Calculated properties

We ran PET-MAD on the (011) surface of Mg2Ir [Pnma] and found that its E_ads(CH4, molecular) (MLIP energies and geometries) is -0.23 eV and its CH4 dissociation final-state energy EFS (adjacent fragments, ML potential energies and geometries) is -0.25 eV.
We ran PET-MAD on a (111)-oriented surface of cubic Ta3MoC4 [Pm-3m] and found that its E_ads(CH4, molecular) (MLIP energies and geometries) is -0.29 eV and its CH4 dissociation final-state energy EFS (adjacent fragments, ML potential energies and geometries) is -1.83 eV.
We ran PET-MAD on the (11-20) surface of ThCu2Sn [P63/mmc] and found that its E_ads(CH4, molecular) (MLIP energies and geometries) is -0.38 eV and its CH4 dissociation final-state energy EFS (adjacent fragments, ML potential energies and geometries) is -0.44 eV.
When a (11-21)-oriented surface of hexagonal LaIrIn [P-62m] is calculated with PET-MAD, the E_ads(CH4, molecular) (MLIP energies and geometries) is -0.34 eV and the CH4 dissociation final-state energy EFS (adjacent fragments, ML potential energies and geometries) is -0.13 eV.
When a (101)-oriented surface of marcasite-type ruthenium diphosphide [Pnnm] is calculated with PET-MAD, the E_ads(CH4, molecular) (MLIP energies and geometries) is -0.25 eV.
We ran PET-MAD on a (11-21)-oriented surface of hexagonal TbRhSn [P-62m] and found that its E_ads(CH4, molecular) (MLIP energies and geometries) is -0.40 eV and its CH4 dissociation final-state energy EFS (adjacent fragments, ML potential energies and geometries) is -0.31 eV.
We ran PET-MAD on a (210)-oriented surface of orthorhombic YRuIn [Pnma] and found that its E_ads(CH4, molecular) (MLIP energies and geometries) is -0.29 eV and its CH4 dissociation final-state energy EFS (adjacent fragments, ML potential energies and geometries) is -0.61 eV.
We ran PET-MAD on a (111)-oriented surface of cubic ScIrSb [F-43m] and found that its E_ads(CH4, molecular) (MLIP energies and geometries) is -0.46 eV and its CH4 dissociation final-state energy EFS (adjacent fragments, ML potential energies and geometries) is -0.55 eV.
When a (100)-oriented surface of orthorhombic MgIrGa [Pnma] is calculated with PET-MAD, the E_ads(CH4, molecular) (MLIP energies and geometries) is -0.23 eV and the CH4 dissociation final-state energy EFS (adjacent fragments, ML potential energies and geometries) is 0.30 eV.
When a (112)-oriented surface of tetragonal ThNi2B2C [I4/mmm] is calculated with PET-MAD, the E_ads(CH4, molecular) (MLIP energies and geometries) is -0.45 eV and the CH4 dissociation final-state energy EFS (adjacent fragments, ML potential energies and geometries) is 0.04 eV.